First-principles data

According to r²SCAN+rVV10, Cs2AgCuO4 (Amm2) (remark: doubtful) has an effective mass of electrons of 3.54 mₑ. According to HSE06 hybrid DFT, a Ta_{V} center in L12 VIr3 (1 in every 8 substituted) has an electronic density of states near the Fermi level (within about 0.4 eV) of 0.338 states/eV per atom. According to HSE06 hybrid DFT, a Rb_{Ba} center in cubic double perovskite Ba2CaReO6 (1 in every 8 substituted) has an electronic density of states near the Fermi level (within about 0.4 eV) of 0.367 states/eV per atom. According to r²SCAN+rVV10, a Ni_{Ge} center in Fe3Ge (Pm-3m) (1 in every 8 substituted) (remark: doubtful) has a total magnetic moment per cell of 60.8 Bohr magnetons. At the OFR2 level, TiV2Sn (P42/mmc) shows an electronic density of states near the Fermi level (within about 0.4 eV) of 1.408 states/eV per atom. According to SCAN, an Al_{Co} center in CoWP2 (P6_3/mmc) (1 in every 8 substituted) has an electronic density of states near the Fermi level (within about 0.4 eV) of 0.367 states/eV per atom. At the r2SCAN meta-GGA level, the (110) surface of K2VBr6 (C2/m) (11.7 Å film) shows a surface energy σ of 0.08 J/m^2. According to TM, Se substituting for I in Cs2CaCl2I2 (I4/mmm) (1 in 10) (remark: doubtful: it includes the strain energy of another functional's geometry) has a substitution energy of 2.57 eV. According to r²SCAN+D3(BJ), a V_{Se}⁰ center (next to 1 Hf and 2 Sn) in HfSn3S5Se3 (Pm) (supercell size: 36 atoms, reference: pure elements) has a defect formation energy of 2.14 eV. According to mTASK, a Sr_{Rb} center in Rb2Ag2HfS4 (C222) (1 in every 8 substituted) has a maximum spin magnetic moment on a single atom of 0.232 Bohr magnetons. At the HSE06+D3(BJ) level, a Se_{W}⁰ center (next to 6 S) in W3VS6Se2 (Imm2) (supercell size: 24 atoms, reference: pure elements) (remark: doubtful: it includes the strain energy of another functional's geometry) shows a defect formation energy of 4.86 eV. At the MACE-MPA-0+D3(BJ) (machine-learned potential) level, Ba3SrHf2Se8 (Pm) shows a maximum zone-centre phonon frequency ω_max of the modelled cell of 257.7 cm⁻¹.